DFT results

With r2SCAN+SOC, we obtain for the (100) surface of YRh2As2 (P4/nmm) (6.2 Å film) an electron work function of 4.22 eV.

With GGA-PBEsol, we obtain for GeOsSc(10-10) surface (P-62m) (12.0 Å film) (remark: doubtful: the k-mesh, or the interpolation on it, may be too coarse) an electron work function of 4.11 eV.

With GGA-PBEsol, we obtain for AuPd2Pt(11-20) surface (C2/m) (4.2 Å film) an electron work function of 5.15 eV.

With GGA-PBEsol, we obtain for Ga2YZn2(100) surface (I4/mmm) (6.1 Å film) an electron work function of 4.31 eV.

With GGA-PBEsol, we obtain for a (0001) thin film of La (about 15 Å thick) an electron work function of 3.29 eV.

With r2SCAN+D3(BJ)-ATM, we obtain for Ge2RuW(110) surface (Fm-3m) (8.6 Å film) an electron work function of 4.50 eV.

With r2SCAN+D3(BJ)-ATM, we obtain for N4Sc2Zr3(10-10) surface (P-3m1) (11.1 Å film) an electron work function of 3.49 eV.

Calculations on AlCa2F8(100) surface (C2/m) (13.1 Å film) with HSE yield an electron work function of 8.59 eV.

With GGA-PBEsol, we obtain for InPtSr(10-10) surface (P-62m) (13.1 Å film) an electron work function of 2.62 eV.

With HSE, we obtain for Mo2Nb4W3(10-10) surface (P-3m1) (15.6 Å film) an electron work function of 3.92 eV.

Calculations on CuPtSb(010) surface (Cmce) (12.0 Å film) with HSE12s yield an electron work function of 4.87 eV.

With r²SCAN, we obtain for γ-MoNi3(001) surface (8.8 Å film) an electron work function of 4.47 eV.